Computed values

surface of dried amorphous SiO2, with exposed Si atoms under strain and 1.4 free OH per square nanometre, C atom (bonded to 3 H and N; C-N 1.45 Å; one of 3 alike) of intact adsorbed Hf(NEtMe)4, at a coverage of 0.69/nm² | r²SCAN ΔSCF on r²SCAN+rVV10 geometries (remark: not checked against measurements; one small patch, and a learned potential made the glass; the surface is metastable, as it has a lower form; at best metastable, as a reacted form is lower) | binding-energy offset of the C 1s photoemission line from that of C bonded to one N and 3 H in Hf(NMeEt)4 gas: 0.32 eV | C 1s BE shift due to initial-state effects, relative to C coordinated by 3 H and N in gas-phase TEMAH: 0.88 eV | screening contribution to the C 1s binding energy shift with respect to C bound to 3 H and N in gaseous TEMAH: -0.56 eV
HfO2(-111) (monoclinic, hydroxylated, 2.3 terminal OH nm⁻² + 2.3 bridging OH nm⁻²), C atom (bonded to 3 H and N; one of 2 alike) of intact adsorbed SiMe3(NMe2), at a coverage of 0.76/nm² | PBEsol ΔSCF on r²SCAN+rVV10 geometries (remark: not checked against measurements) | XPS chemical shift of C 1s with respect to C bonded to 3 H and one N in gaseous (dimethylamino)trimethylsilane: -0.73 eV
adsorbate-free Ru(0001), C atom (bonded to O, and to Ru of the surface) of intact adsorbed CO, at a coverage of 0.99/nm² | RPBE ΔSCF on r²SCAN+rVV10 geometries (remark: not checked against measurements) | ΔBE(C 1s) vs. C bonded to O in CO(g) (adsorbate-free surface work function Φ added): -5.81 eV